First-principles data

Within PW91, cadmium metaarsenate (CdAs$_2$O$_6$) (P-31m) (biaxially strained by +1% in the (0001) plane) is found to have a computed E$_g$ (direct) of 2.304 eV.
Within PBEsol, Mg$_3$Cd$_3$SeTe$_5$ (P3m1) (biaxially strained by +3.6% in the (10-10) plane, cell otherwise fixed) is found to have a directionally averaged hole effective mass (harmonic mean) of 0.262 m_0, an energy relative to the unstrained structure of 21.25 meV/atom and a direction-averaged in-plane stress σ$_{ip}$ (positive for tension) of 2.789 GPa.
Within r2SCAN, Sc$_3$GaAs$_4$ (P3m1) is found to have a bulk modulus of 60 GPa.
Within HSE06, MoSn2S6 (C2/m) (-2.4% biaxial strain in the (001) plane) is found to have a total magnetic moment per atom of 0.22 μB per atom.
Within AM05, PtPdGeSi (Pm) is found to have a N(E) within ~0.2 eV of E$_F$ of 0.248 states/eV per atom.
Within r2SCAN, BaTi2O5 (C2/m) (+3% biaxial strain in the (001) plane, other dimensions held) is found to have a directionally averaged hole effective mass (harmonic mean) of 3.397 m_0.
Within MACE-MPA-0 (machine-learned potential), TaNb3Sb4 (Pmm2) (remark: without LO-TO splitting) is found to have a maximum zone-center phonon frequency (no LO-TO splitting) of 209 cm-1.
Within GFN1-xTB (tight binding), InGa$_2$As$_3$ (C222$_1$) is found to have a volume per atom of 24.2 Å^3/atom.
Within HSEsol, ordered Si$_{0.5}$Ge$_{0.25}$Sn$_{0.25}$ (P3m1) (4 GPa) is found to have a computed energy gap of 0.43 eV.
A sheet of YI3 was studied in PW91 (remark: without LO-TO splitting), where its maximum zone-center phonon frequency (no LO-TO splitting) equals 207 cm-1.
Within PBE, ScTaNO (P-6m2) (remark: doubtful: it includes the strain energy of another functional's geometry) is found to have a formation energy of -1.83 eV atom⁻¹.
Within LDA, nickel oxide (NiO) (Fm-3m) (remark: doubtful) is found to have an a-axis lattice constant of 4.048 Å, a mass density of 7.477 g cm⁻³ and an average distance from each atom to its closest neighbor of 2.024 Å. Measurements on NiO (Fm-3m) find a = 4.18 Å and a density of 6.809 g/cm³ (bunsenite, X-ray density).
Within PBE, berlinite aluminum phosphate (P3$_1$21) is found to have an electron effective mass of 0.52 m_0.
rock-salt hafnium carbide (Fm-3m) (biaxially strained by -1.6% in the (001) plane) was studied in PET-OMat-S (machine-learned potential) (remark: without LO-TO splitting), where its maximum zone-center phonon frequency (no LO-TO splitting) equals 423 cm-1.
Within PET-OMat-S (machine-learned potential), WSbO$_4$ (I4$_1$/a) is found to have a volume per atom of 13.1 Å^3/atom.
Within PBEsol, SrCaCr2O5 (Pmmm) (remark: not the ground state) is found to have a total magnetic moment per atom of 0.53 μB per atom.
disilicon dinitride oxide (Si$_2$N$_2$O) (Cmc2$_1$) (biaxially strained by +1.2% in the (010) plane) was studied in PBEsol (remark: without LO-TO splitting), where its maximum zone-center phonon frequency (no LO-TO splitting) equals 1039 cm-1.
Sr$_2$Bi$_2$O$_4$BrCl (Amm2) (biaxially strained by -1.5% in the (001) plane) was studied in PBE, where its a-axis lattice constant equals 5.620 Å, its lattice parameter b equals 5.741 Å, its lattice parameter c equals 13.13 Å, its mass density equals 6.055 g cm⁻³, its average distance from each atom to its closest neighbor equals 2.496 Å and its shortest Sr–neighbor distance in the first coordination shell equals 2.485 Å.
MgZnSi2N4 (Pc) (at 10 GPa) was studied in LDA, where its directionally averaged hole effective mass (harmonic mean) equals 1.108 m_0.
BST50 (BaSrTi$_2$O$_6$) (Pm) was studied in PW91 (remark: doubtful: it includes the strain energy of another functional's geometry), where its formation energy equals -3.15 eV atom⁻¹.
Co$_2$Cu$_3$ (R-3m) was studied in LDA, where its total magnetic moment per atom equals 0.57 μB per atom.
Within LDA, TiMoCN (Cm) (-1.2% biaxial strain in the (001) plane) is found to have a N(E) within ~0.4 eV of E$_F$ of 0.376 states/eV per atom, an energy relative to the unstrained structure of 5.627 meV/atom and a direction-averaged in-plane stress σ$_{ip}$ (positive for tension) of -7.388 GPa.
IrPt$_3$Si$_4$ (Pm) (biaxially strained by +1.2% in the (010) plane) was studied in r2SCAN, where its a-axis lattice constant equals 5.578 Å, its lattice parameter b equals 3.549 Å, its lattice parameter c equals 6.061 Å, its mass density equals 12.32 g cm⁻³, its average distance from each atom to its closest neighbor equals 2.416 Å and its shortest Ir–neighbor distance in the first coordination shell equals 2.404 Å.
Al$_2$Cu (C2/m) (biaxially strained by -1% in the (001) plane) was studied in EAM (force field), where its energy relative to the unstrained structure equals 2.990 meV/atom and its direction-averaged in-plane stress σ$_{ip}$ (positive for tension) equals -3.597 GPa.